Calculated properties

Crystal & Symmetry & Method & Result \\
\hline
CaGa$_2$O(BO$_3$)$_2$ & R32 & HSE & computed direct gap E$_g$^dir 5.80 eV; computed energy gap including spin-orbit interaction 5.76 eV \\
MnSbTe2I & C2/m & HSE & computed direct gap E$_g$^dir 1.75 eV; computed energy gap including spin-orbit interaction 1.45 eV \\
Cs3RbCo2Cl8 & P-3m1 & r²SCAN+U+rVV10 & computed direct gap E$_g$^dir 3.68 eV \\
BaSrTiS4 & P21/m & GW (G0W0@r²SCAN) & computed direct gap E$_g$^dir 3.71 eV; quasiparticle weight at the valence band maximum 0.76; quasiparticle weight at the conduction band minimum 0.77; computed energy gap including spin-orbit interaction 3.71 eV; computed direct band gap with SOC 3.71 eV \\
cesium lithium iron fluoride Cs$_2$LiFe$_3$F$_{12}$ & R$\bar{3}$m & HSE & computed direct gap E$_g$^dir 4.46 eV \\
barium strontium lead selenide Ba$_2$SrPbSe$_4$ & P2/m & HSE & computed direct gap E$_g$^dir 2.95 eV; computed energy gap including spin-orbit interaction 2.49 eV; computed direct band gap with SOC 2.54 eV \\
TlCu(BF$_4$)$_2$ & R$\bar{3}$ & r²SCAN & computed direct gap E$_g$^dir 1.68 eV; computed energy gap including spin-orbit interaction 1.46 eV \\
AuSH & Aem2 & r²SCAN+rVV10 & computed direct gap E$_g$^dir 2.04 eV; computed energy gap including spin-orbit interaction 1.64 eV \\
BaCu$_2$Ge$_3$O$_9$·H$_2$O & Cmcm & HSE & computed direct gap E$_g$^dir 3.78 eV \\
francium sodium lutetium chloride Fr$_2$NaLuCl$_6$ & Fm$\bar{3}$m & HSE & computed direct gap E$_g$^dir 6.73 eV; computed energy gap including spin-orbit interaction 6.71 eV; computed direct band gap with SOC 6.71 eV \\
Zn$_2$Br$_3$Cl & Pmm2 & HSE & computed direct gap E$_g$^dir 4.32 eV; computed energy gap including spin-orbit interaction 4.23 eV \\
beta-SrNH & - & HSE & computed direct gap E$_g$^dir 3.19 eV; computed energy gap including spin-orbit interaction 3.17 eV \\